When SiCl3OC(CH3)(CHC(CH3)(O))* → SiCl2OC(CH3)(CHC(CH3)(O))* + Cl* on Si-terminated NiSi2(111) is calculated with r2SCAN+rVV10//rev-vdW-DF2 (remark: the same calculation in rev-vdW-DF2 missed its lab check), the transition-state level on the energy profile, with the gas-phase reactant as zero is -0.77 eV.
When interstitial Co in amorphous HfO2 (charge +1, Fermi level at mid-gap, mean over cells' lowest sites) is calculated with DFT-r2SCAN (remark: not checked against measurements; a learned potential made the glass), the solution energy referenced to bulk Co is 1.06 eV and the formation energy with μ_Co set to the energy of an isolated Co atom is -3.57 eV.
When the Mg–Si complex (Mg_Si–Si_N) in beta-Si3N4 (charge -2, C1 but nearly Cs symmetry, local vibrational mode: the 4th highest of 4 found about its light atoms, mostly of atoms other than the defect's Mg, in a phonon gap) is calculated with DFT-r2SCAN (remark: further local modes may be missing), the fraction of the mode's kinetic energy on a nearby Si atom (3rd largest contribution among 3 such atoms) is 0.02.
When N at the coincidence interface of Ru(0001) with N-terminated wurtzite AlN(000-1) (substituting on the most open Ru site, one solute atom per 0.76 nm², matched at 4:3 surface cells, rotated by 30°, AlN strained by 0.5% and 0.5%) is calculated with DFT-r2SCAN (remark: not checked against measurements; an idealized interface, with no sites tried inside the AlN; the solute relaxes over 1 Å off that site), the segregation energy with respect to the interstitial solute in bulk Ru (negative if bound) is -0.63 eV.